formula	space group	system	method	result
antifluorite dicalcium germanide	-	+1.5% biaxial strain in the (001) plane, other dimensions held	HSE06	calculated E$_{g}$ (direct) 1.073 eV
CdGeTeO6	P312	-	r²SCAN	cell volume per atom 12.0 A^3/atom